DFT results

ωB97M-V//ωB97X-D3(BJ) run on gaseous C3F3, name: trifluoropropargyl radical finished: C 2p contribution to the hole orbital after ionisation without geometry relaxation = 65 %, F 2p contribution to the hole orbital after ionisation without geometry relaxation = 20 %, C 2s contribution to the hole orbital after ionisation without geometry relaxation = 10 %, hole-orbital weight outside the occupied free-atom shells (vertical ionization) = 5 %, root-mean-square radius of the orbital emptied on vertical ionisation = 1.8 Å
r²SCAN + Landauer transport run on Mn occupying Si sites at the (011) twin plane in C54 TiSi₂, solute loading 3.53 atoms nm⁻², a the shortest axis, c the longest (remark: this method missed its lab check on pure metals' clean boundaries; what a magnetic solute adds depends strongly on the functional; the functionals differ on the solute's moment; may not be converged) finished: ΔRA relative to the clean boundary = 0.89 fΩ m², specific resistance = 1.72 fΩ m², mean electron reflection probability = 51.2 %, Landauer conductance per unit cross-sectional area = 0.2984 ×10¹⁵ S/m²